Calculated properties

formula & symmetry & case & theory & largest atomic shift in the host crystal [angstrom] \\
\hline
tantalum(V) oxide & Pbam & neutral hydrogen interstitial defect ($\mathrm{H_{i}}$), 28-atom host supercell & DFT (r2SCAN) & 0.420 \\
In$_{5}$BN$_{6}$ & Cm & neutral native nitrogen interstitial ($\mathrm{N_{i}}$), 36-atom host supercell & DFT (PBE) & 0.803 \\
ferroelectric lithium tantalate & - & neutral native oxygen interstitial ($\mathrm{O_{i}}$), 40-atom host supercell & DFT (PBEsol) & 0.758 \\
CaMgZn$_{4}$As$_{4}$ & P-1 & neutral native arsenic interstitial ($\mathrm{As_{i}}$), 30-atom host supercell & DFT (PBEsol) & 0.643 \\
SnSi3 & P-4m2 & neutral Li interstitial, 32-atom cell & DFT (PBE) & 0.048 \\
MgZnO$_{2}$ & R-3m & neutral hydrogen interstitial defect ($\mathrm{H_{i}}$), 28-atom host supercell & DFT (PBEsol) & 0.227 \\
wurtzite magnesium sulphide & P6$_{3}$mc & neutral native magnesium interstitial ($\mathrm{Mg_{i}}$), 36-atom supercell at +1.6% (0001) epitaxial strain & DFT (PBEsol) & 0.362 \\
TaN & P-3m1 & neutral H interstitial, 36-atom cell & DFT (PBEsol) & 0.072 \\
Fe$_{3}$Co$_{2}$Ni & P4/mmm & neutral vacancy on the nickel sublattice ($\mathrm{V_{Ni}}$), 24-atom host supercell & DFT (PBEsol) & 0.097 \\
In$_{2}$Ga$_{2}$SSe$_{3}$ & P3m1 & neutral native indium interstitial ($\mathrm{In_{i}}$), 32-atom supercell at -0.5% (0001) epitaxial strain & PBE+D3(BJ) & 0.415 \\
Mg$_{3}$Cd$_{3}$S$_{5}$Se & P3m1 & neutral hydrogen interstitial defect ($\mathrm{H_{i}}$), 36-atom host supercell & DFT (PBEsol) & 0.282 \\
Ga$_{3}$PAsSb & P3m1 & neutral lithium interstitial defect ($\mathrm{Li_{i}}$), 24-atom host supercell & DFT (LDA) & 0.090 \\
tetragonal lead titanium oxide & - & neutral native titanium interstitial ($\mathrm{Ti_{i}}$), 30-atom host supercell & DFT (PBEsol) & 0.867 \\
SiGe$_{5}$N$_{8}$ & Pm & neutral copper interstitial defect ($\mathrm{Cu_{i}}$), 28-atom host supercell & DFT (r2SCAN) & 0.412 \\
Mo$_{3}$B$_{2}$ & P4/mbm & neutral vacancy on the boron sublattice ($\mathrm{V_{B}}$), 30-atom host supercell & DFT (PBE) & 0.047 \\
GaAlNP & R3m & neutral phosphorus on the aluminum site ($\mathrm{P_{Al}}$), 28-atom host supercell & DFT (PBE) & 0.206 \\
Ga$_{5}$AlP$_{6}$ & Pm & neutral native gallium interstitial ($\mathrm{Ga_{i}}$), 24-atom host supercell & DFT (PBEsol) & 0.178 \\
Na$_{4}$BaS$_{2}$Br$_{2}$ & P4/mmm & neutral hydrogen interstitial defect ($\mathrm{H_{i}}$), 36-atom host supercell & DFT (PBEsol) & 0.472 \\
2H-tungsten diselenide & - & neutral native selenium interstitial ($\mathrm{Se_{i}}$), 24-atom supercell at +2.4% (0001) epitaxial strain & PBE+D3(BJ) & 0.309 \\
BiInO3 & R32 & neutral O interstitial, 30-atom cell & DFT (PBEsol) & 1.322 \\
Al$_{3}$In & R-3m & neutral hydrogen interstitial defect ($\mathrm{H_{i}}$), 36-atom supercell at -1.5% (111) epitaxial strain & DFT (PBE) & 0.210 \\
cubic boron arsenide & F-43m & neutral native arsenic interstitial ($\mathrm{As_{i}}$), 32-atom host supercell & DFT (r2SCAN) & 1.147 \\
tetragonal strontium dicarbide & I4/mmm & neutral hydrogen interstitial defect ($\mathrm{H_{i}}$), 24-atom host supercell & DFT (PBE) & 0.268 \\
Hf$_{5}$C$_{4}$N & R-3m & neutral native carbon interstitial ($\mathrm{C_{i}}$), 30-atom host supercell & DFT (r2SCAN) & 0.608 \\
wolframite-type ScNbO4 & P2/c & neutral Sc interstitial, 24-atom cell & DFT (PBEsol) & 0.449 \\
Ga$_{3}$AlAs$_{4}$ & P1 & neutral native arsenic interstitial ($\mathrm{As_{i}}$), 32-atom host supercell & DFT (PBE) & 1.254 \\
InAlNSb & P3m1 & neutral hydrogen interstitial defect ($\mathrm{H_{i}}$), 36-atom host supercell & DFT (PBE) & 0.598 \\
Ti$_{2}$ZrSSe$_{5}$ & P3m1 & neutral native selenium interstitial ($\mathrm{Se_{i}}$), 36-atom host supercell & PBE+D3(BJ) & 0.317 \\
Mg$_{2}$SnGeO$_{6}$ & R3 & neutral native tin interstitial ($\mathrm{Sn_{i}}$), 40-atom host supercell & DFT (PBEsol) & 0.739 \\
AlB2-type yttrium diboride & - & neutral oxygen interstitial defect ($\mathrm{O_{i}}$), 24-atom host supercell & DFT (PBEsol) & 0.434 \\
Na$_{3}$BN$_{2}$ & P2$_{1}$/c & neutral native nitrogen interstitial ($\mathrm{N_{i}}$), 24-atom host supercell & DFT (r2SCAN) & 0.335 \\
W$_{4}$SSe$_{7}$ & P3m1 & neutral native selenium interstitial ($\mathrm{Se_{i}}$), 36-atom host supercell & PBE+D3(BJ) & 1.588 \\